Simulation summary

compound, method, remark, result
"GaSb doped to 10^20.28 cm⁻³ with zinc, grown at 700 °C in 10^−0.5 bar of hydrogen with the anion chemical potential a fraction 0.85 of the way from the anion-poor to the anion-rich limit, and subsequently annealed at 550 °C", our DFT code (r²SCAN), -, common logarithm of the number of holes per cubic centimeter 20.28; log₁₀(compensating charge density/cm⁻³) 16.02; log₁₀ solid solubility (cm⁻³) 20.81; supersaturation expressed as a chemical potential difference -0.433 eV
"Mg/O co-doped GaAs (Mg: 10^19 cm⁻³, O: 10^17.5 cm⁻³, growth temperature: 875 °C, anion share: 0.5)", VASP (PBEsol), -, common logarithm of the number of holes per cubic centimeter 18.99; log₁₀(compensating charge density/cm⁻³) 14.93; supersaturation expressed as a chemical potential difference 0.973 eV
"GaP:Be ([Be] = 10^17.3 cm⁻³, growth temperature 1000 °C, anion share 0.3)", our DFT code (r²SCAN), -, common logarithm of the number of holes per cubic centimeter 17.26; supersaturation expressed as a chemical potential difference -1.32 eV
"Na/Cl co-doped ZnTe (Na: 10^15.87 cm⁻³, Cl: 10^16 cm⁻³, growth temperature: 475 °C, anion share: 0.45)", our DFT code (r²SCAN), -, common logarithm of the number of holes per cubic centimeter 16.48; thermal ionisation energy of the acceptor 0.0447 eV; supersaturation expressed as a chemical potential difference 0.352 eV
"4H-SiC, doped with 10^20.3 cm⁻³ Al, grown at 2100 °C with anion share 1 and 10^−1 bar of hydrogen", our DFT code (r²SCAN), "hydrogen from H2 or its compound with the anion, whichever gives it the lower chemical potential", common logarithm of the number of holes per cubic centimeter 20.11; log₁₀(compensating charge density/cm⁻³) 16.06; supersaturation expressed as a chemical potential difference -0.262 eV
"WSe2, doped with 10^18.3 cm⁻³ Nb, grown at 480 °C with anion share 0", VASP (PBEsol with hybrid band edges), -, common logarithm of the number of holes per cubic centimeter 17.62; thermal ionisation energy of the acceptor 0.139 eV; supersaturation expressed as a chemical potential difference -0.454 eV
"CdTe:P ([P] = 10^18 cm⁻³, growth temperature 600 °C, anion share 0.2)", VASP (PBEsol with hybrid band edges), -, common logarithm of the number of holes per cubic centimeter 17.27; log₁₀(compensating charge density/cm⁻³) 17.86; log₁₀ solid solubility (cm⁻³) 17.62; supersaturation expressed as a chemical potential difference 0.105 eV
"ZnS with 15% ZnSe, doped with 10^17 cm⁻³ Na, grown at 1000 °C with anion share 1 and 10^−1 bar of hydrogen, annealed at 500 °C", our DFT code (r²SCAN), "hydrogen from H2 or its compound with the anion, whichever gives it the lower chemical potential", common logarithm of the number of holes per cubic centimeter 17.15; supersaturation expressed as a chemical potential difference -0.499 eV
"SnS, doped with 10^18.8 cm⁻³ K, grown at 300 °C with anion share 0.7", VASP (PBEsol with hybrid band edges), -, common logarithm of the number of holes per cubic centimeter 18.80; thermal ionisation energy of the acceptor 0.00140 eV; log₁₀(compensating charge density/cm⁻³) 12.54; log₁₀ solid solubility (cm⁻³) 19.15; supersaturation expressed as a chemical potential difference -0.0832 eV
"GaAs, doped with 10^18.2 cm⁻³ Cd, grown at 900 °C with anion share 0", VASP (PBEsol with hybrid band edges), -, common logarithm of the number of holes per cubic centimeter 18.09; log₁₀(compensating charge density/cm⁻³) 14.18; supersaturation expressed as a chemical potential difference -0.0753 eV
"GaAs:Be ([Be] = 10^19.25 cm⁻³, growth temperature 900 °C, anion share 0.54)", our DFT code (r²SCAN), -, common logarithm of the number of holes per cubic centimeter 19.25; log₁₀(compensating charge density/cm⁻³) 13.66; log₁₀ solid solubility (cm⁻³) 20.74; supersaturation expressed as a chemical potential difference -0.819 eV
"AlSb:Mg ([Mg] = 10^19.3 cm⁻³, growth temperature 900 °C, anion share 1)", VASP (PBEsol with hybrid band edges), -, common logarithm of the number of holes per cubic centimeter 19.23; log₁₀ solid solubility (cm⁻³) 19.51; supersaturation expressed as a chemical potential difference -0.0654 eV